Calculated properties

Q: What does PBE0-D3(BJ)//ωB97X-D3(BJ) give for the product complex of the gas-phase protolysis Ru(Me-amd)2(CO)2 + HI → Ru(Me-amd)I(CO)2 + HMe-amd (singlet; HMe-amd: N,N'-dimethylacetamidine, Me-amd: N,N'-dimethylacetamidinate) (remark: not checked against measurements)?
A: The enthalpy at 298 K relative to the separated reactants is -156.9 kJ/mol.

Q: What does PW6B95-D3(BJ)//ωB97X-D3(BJ) give for the product complex of the gas-phase protolysis Si(OCH3)3(OH) + H2O → Si(OCH3)2(OH)2 + CH3OH (singlet) (remark: not checked against measurements)?
A: The enthalpy at 298 K relative to the separated reactants is -28.6 kJ/mol.

Q: What does PW6B95-D3(BJ)//ωB97X-D3(BJ) give for the product complex for the gas-phase ligand-exchange reaction RhF6 + Ga(CH3)3 → Rh(CH3)F5 + Ga(CH3)2F (spin quartet) (remark: not checked against measurements)?
A: The enthalpy at 298 K relative to the separated reactants is -495.3 kJ/mol.

Q: What does PW6B95-D3(BJ)//ωB97X-D3(BJ) give for the reactant complex of the gas-phase oxidative addition Rh(hfac)(CO) + SiH2Cl2 → Rh(SiH2Cl)(hfac)Cl(CO) (singlet; hfac: hexafluoroacetylacetonate) (remark: not checked against measurements)?
A: The enthalpy at 298 K relative to the separated reactants is -90.6 kJ/mol.